Simulation summary

reaction Ti(CH3)2Cp2* → Ti(CH2)(CH3)Cp2* + H* on Si-terminated C54-TiSi2(111) by r2SCAN+rVV10//rev-vdW-DF2 (remark: this method puts whole depositions too far uphill) -> reaction energy with each species adsorbed separately -0.59 eV
O_Si defect at a site 4.2 Å beneath the Ru/Si-terminated (110) surface of CsCl-structured RuSi, relaxed O position: off-site by BEEF-vdW on rescaled rev-vdW-DF2 geometries (remark: the same calculation in rev-vdW-DF2 missed its lab check on pure metals) -> O_Si defect formation energy with chemical potentials from gas-phase H2O minus H2 for O and the elemental solid for Si 3.62 eV